Calculated properties

* C10H16CdN6NiO2 (space group C2/c, monoclinic): r²SCAN+rVV10 average on-site force constant of Cd 119 N/m, average on-site force constant of Ni 415 N/m, average on-site force constant of C 785 N/m, average on-site force constant of O 465 N/m, average on-site force constant of N 685 N/m, average on-site force constant of H 236 N/m
* SrC2O2N2 (space group R3c): r2SCAN meta-GGA average on-site force constant of Sr 104 N/m, average on-site force constant of C 852 N/m, average on-site force constant of O 374 N/m, average on-site force constant of N 605 N/m
* NdSBr (space group P21/c, monoclinic): r²SCAN+rVV10 average on-site force constant of Nd 133 N/m, average on-site force constant of S 115 N/m, average on-site force constant of Br 54 N/m
* YInSeS (space group R3m, rhombohedral): r²SCAN+rVV10 average on-site force constant of Y 126 N/m, average on-site force constant of In 22 N/m, average on-site force constant of Se 79 N/m, average on-site force constant of S 92 N/m
* Ca4MgTe5 (space group R-3m): r²SCAN+rVV10 average on-site force constant of Ca 67 N/m, average on-site force constant of Mg 39 N/m, average on-site force constant of Te 73 N/m
* CuMn2CrO6 (space group P1): r²SCAN+U average on-site force constant of Cu 171 N/m, average on-site force constant of Mn 333 N/m, average on-site force constant of Cr 370 N/m, average on-site force constant of O 205 N/m
* Ba2Mg3F10 (space group C2/m, monoclinic): r2SCAN meta-GGA average on-site force constant of Ba 102 N/m, average on-site force constant of Mg 209 N/m, average on-site force constant of F 103 N/m
* Nb3Au2 (space group I4/mmm, tetragonal): r2SCAN meta-GGA average on-site force constant of Nb 172 N/m, average on-site force constant of Au 124 N/m